Formula  Space group  Case  Method  Remark  Result
GaAs (gallium arsenide)  -  Sn–N defect pair (Sn_Ga–N_As), charge 0, spin 1/2, about C3v symmetry, nucleus: Sn with 1 N at 2.37 Å and 3 As at 2.67 to 2.68 Å, part of the defect, 2.37 Å from the atom with the most spin  PBEsol on HSE06 geometries  a mean over unlike nuclei or directions  net spin on the atom (in its Voronoi cell) 0.164 electrons
4H-CSi  P63mc, No. 186  interstitial F paired with a vanadium dopant on a Si site, 4H polytype, charge -2, spin 1, on the hexagonal site of Si, about Cs symmetry, nucleus: Si with 4 C at 1.84 to 1.89 Å, 3.08 Å from the atom with the most spin, mean of 3 alike  PBEsol on HSE06 geometries  -  net spin on the atom (in its Voronoi cell) 0.016 electrons
cubic diamond (C)  -  Hf substitutional, charge -1, spin 1/2, about D2d symmetry, nucleus: C with 4 C at 1.49 to 1.57 Å, 2.6 Å from the atom with the most spin, mean of 8 alike  r²SCAN on HSE06 geometries  -  net spin on the atom (in its Voronoi cell) 0.016 electrons
monoclinic O2Zr  P21/c, No. 14  Sc–La defect pair (Sc_Zr–La_Zr), charge -1, spin 1/2, about C1 symmetry, nucleus: Sc with 7 O at 2.03 to 2.66 Å, part of the defect, 2.04 Å from the atom with the most spin  r²SCAN on HSE06 geometries  this charge is never the stable one  net spin on the atom (in its Voronoi cell) -0.011 electrons
HfO2 (hafnium oxide)  Pca21, No. 29  Ta–La defect pair (Ta_Hf–La_Hf), charge +1, spin 1/2, about C1 symmetry, nucleus: Hf with 7 O at 2.00 to 2.32 Å, 2.08 Å from the atom with the most spin  PBEsol on HSE06 geometries  a lower, rearranged state exists; the electron may be partly the host's own  net spin on the atom (in its Voronoi cell) -0.007 electrons
zircon-type HfO4Si  -  Co dopant on a Hf site, charge 0, spin 5/2, about Cs symmetry, nucleus: Hf with 8 O at 2.08 to 2.28 Å, 3.84 Å from the atom with the most spin  DD-PBE0 on HSE06 geometries  -  net spin on the atom (in its Voronoi cell) -0.010 electrons
tetragonal rutile O2Sn  -  vacancy–Zn defect pair (V_O–Zn_Sn), charge +1, spin 1/2, about Cs symmetry, nucleus: Sn with 6 O at 1.99 to 2.17 Å, 2.17 Å from the atom with the most spin  PBEsol on HSE06 geometries  -  net spin on the atom (in its Voronoi cell) -0.006 electrons
zinc-blende Si0.5Ge0.5  F-43m, No. 216  Nb dopant on a Si site, an ordered alloy, charge -1, spin 1, about Td symmetry, nucleus: Si with 4 Ge at 2.39 to 2.40 Å, 7.87 Å from the atom with the most spin, mean of 12 alike  DD-PBE0 on HSE06 geometries  -  net spin on the atom (in its Voronoi cell) 0.001 electrons
GaP (gallium phosphide)  -  O–Cd defect pair (O_P–Cd_Ga), charge -1, spin 1/2, about C3v symmetry, nucleus: P with 4 Ga at 2.36 to 2.38 Å, 6.08 Å from the atom with the most spin, mean of 6 alike  DD-PBE0 on HSE06 geometries  this charge is never the stable one; probably depends on the cell's size  net spin on the atom (in its Voronoi cell) 0.009 electrons
cubic O3Y2  -  vacancy–Si defect pair (V_O–Si_Y), charge +2, spin 1/2, on the Y site with 6 O at a mean 2.28 Å, about C1 symmetry, nucleus: O with 4 Y at 2.19 to 2.34 Å, 2.19 Å from the atom with the most spin  r²SCAN on HSE06 geometries  -  net spin on the atom (in its Voronoi cell) 0.072 electrons
GaN (gallium nitride)  -  N–Si defect pair (N_i–Si_Ga), charge +1, spin 1/2, about Cs symmetry, nucleus: Ga with 4 N at 1.96 Å, 2.9 Å from the atom with the most spin  DD-PBE0 on HSE06 geometries  -  net spin on the atom (in its Voronoi cell) 0.002 electrons
diamond cubic Si  Fd-3m  interstitial Cl, charge 0, spin 1/2, about C2 symmetry, nucleus: Si with 4 Si at 2.35 to 2.36 Å, 3.25 Å from the atom with the most spin, mean of 2 alike  PBEsol on HSE06 geometries  the cell is far too small for this state; sensitive to the k-mesh  net spin on the atom (in its Voronoi cell) 0.010 electrons
HfZrO4  Pc  C on O's site next to Sc on Hf's site, polar orthorhombic phase, Hf and Zr in alternate (001) planes, charge +2, spin 1/2, on the O site with 1 Hf and 2 Zr at a mean 2.11 Å, about C1 symmetry, nucleus: Hf with 7 O at 2.02 to 2.30 Å and 1 C at 2.66 Å, 2.66 Å from the atom with the most spin  PBEsol on HSE06 geometries  -  net spin on the atom (in its Voronoi cell) 0.001 electrons
beta-Si3N4  P63/m  P on Si's site next to Ti on Si's site, charge 0, spin 1/2, about C1 symmetry, nucleus: Ti with 4 N at 1.91 to 1.98 Å, part of the defect and with the most spin  r²SCAN on HSE06 geometries  -  net spin on the atom (in its Voronoi cell) 0.787 electrons
α-Al2O3  -  Si–La defect pair (Si_Al–La_Al), charge 0, spin 1/2, about C1 symmetry, nucleus: Si with 3 O at 1.69 to 1.72 Å, part of the defect and with the most spin  HSE06  this charge is never the stable one  net spin on the atom (in its Voronoi cell) 0.503 electrons; net s spin on the atom (in its PAW sphere) 0.220 electrons; net p spin on the atom (in its PAW sphere) 0.145 electrons; net d spin on the atom (in its PAW sphere) 0.008 electrons
beta-Ga2O3  C2/m  Fe on Ga's site next to Li on Ga's site, charge +1, spin 3, on the Ga site with 4 O at a mean 1.84 Å and the Ga site with 6 O at a mean 2.00 Å, about C1 symmetry, nucleus: Ga with 4 O at 1.82 to 1.90 Å, 5.42 Å from the atom with the most spin  PBEsol on HSE06 geometries  not a gapped ground state in this method  net spin on the atom (in its Voronoi cell) -0.005 electrons
wurtzite AlN  P63mc  Si on Al's site next to Zr on Al's site, charge 0, spin 1, about C1 symmetry, nucleus: N with 1 Si at 1.71 Å, 2 Al at 1.86 to 1.92 Å and 1 Zr at 2.18 Å, 2.18 Å from the atom with the most spin  r²SCAN on HSE06 geometries  -  net spin on the atom (in its Voronoi cell) 0.098 electrons
anatase (O2Ti)  -  Y dopant on a Ti site, charge 0, spin 1/2, about C2v symmetry, nucleus: Y with 6 O at 2.12 to 2.33 Å, part of the defect, 2.33 Å from the atom with the most spin  r²SCAN on HSE06 geometries  a lower, rearranged state exists  net spin on the atom (in its Voronoi cell) -0.002 electrons
InP (indium phosphide)  -  H–vacancy defect pair (H_i–V_In), charge -1, spin 1/2, about Cs symmetry, nucleus: P with 3 In at 2.51 to 2.53 Å, 4.04 Å from the atom with the most spin, mean of 2 alike  r²SCAN on HSE06 geometries  -  net spin on the atom (in its Voronoi cell) 0.028 electrons
rutile GeO2  -  Fe dopant on a Ge site, charge -1, spin 5/2, about D2h symmetry, nucleus: Fe with 6 O at 1.96 to 1.99 Å, part of the defect and with the most spin  PBEsol on HSE06 geometries  -  net spin on the atom (in its Voronoi cell) 4.048 electrons
hexagonal La2O3  P-3m1, No. 164  Zr–Hf defect pair (Zr_La–Hf_La), charge +1, spin 1/2, about Cs symmetry, nucleus: La with 7 O at 2.36 to 2.79 Å, 6.49 Å from the atom with the most spin, mean of 2 alike  HSE06  this charge is never the stable one  net spin on the atom (in its Voronoi cell) 0.003 electrons; net d spin on the atom (in its PAW sphere) 0.002 electrons; net f spin on the atom (in its PAW sphere) 0.001 electrons